## 3R-WS2 [R3m]
optB88-vdW results
computed band gap E_g: 1.0 eV
experiment: optical gap 2.07 eV (3R)

## trigonal ordered HfS₁.₅Se₀.₅ [P3̄m1, no. 164]
PBE+D3(BJ) results
lattice parameter a: 3.627 Å
c: 23.37 Å
ρ: 6.640 g/cm3
mean nearest-neighbor separation: 2.557 Å